## I₆Li₂Se in R-3, No. 148, two-dimensional (2D) nanosheet, 1 layer thick
MACE-MPA-0+D3(BJ) (machine-learned potential) results
formation energy: -0.8 eV/atom

## A15 niobium-germanium, point defect Ir(Ge), 12.5% Ir doping
PBEsol results
density of states within about 0.4 eV of the Fermi level: 0.956 states/eV per atom

## In₂YZn in P4/mmm, No. 123, point defect La(Y), sublattice concentration 1/8
r2SCAN results
density of states within about 0.4 eV of the Fermi level: 0.354 states/eV per atom

## Cu2GaAlTe4 in I-42m, neutral Te vacancy, 32-atom cell
r2SCAN results
mean outward shift of the defect site's first shell of neighbours: 0.066 Å
largest shift of a host atom: 1.369 Å

## NiPb₃Sr in I4mm, No. 107
PBEsol results
calculated band gap: 0.0 eV

## B₄Fe₃Mn in Pc, No. 7
MACE-MPA-0 (machine-learned potential) results
formation energy: -0.4 eV/atom

## Mo₂Nb (1 1 0) in I4/mmm, No. 139, 6.7-Å-thick slab
HSE06 results
remark: doubtful: it includes the strain energy of another functional's geometry
surface energy: 3.2 J/m2

## KP in P212121, Si substituting for P (6-fold site), 1 in 16
r2SCAN+D3(BJ)-ATM results
net spin moment of the cell: 1 μB
largest spin moment on one atom: 0.201 μB

## Hf₇In₄Nb in Cm, No. 8
HSEsol results
volume: 21 Å³/atom

## Ag₃Ni₂O₆Pt in C2/m, No. 12, point defect v(O)× (site 1 of 2), supercell of 36 atoms
r2SCAN results
mean outward shift of the defect site's first shell of neighbours: -0.132 Å
largest shift of a host atom: 0.335 Å

## rhodium(III) bromide in C2/m, No. 12, two-dimensional (2D) nanosheet, 3 layers thick
rVV10 results
electron effective mass: 1.99 m_e

## Al₃Co₆Ni₂Rh in Fmmm, No. 69, point defect Al(Co)× (next to 4 Al, 4 Co, 2 Ni and 2 Rh), supercell of 36 atoms
r2SCAN results
remark: doubtful: the cells may differ in a second way, such as a distortion that only some of them made, so their differences needn't come from the stated change
mean outward shift of the defect site's first shell of neighbours: 0.022 Å
largest shift of a host atom: 0.297 Å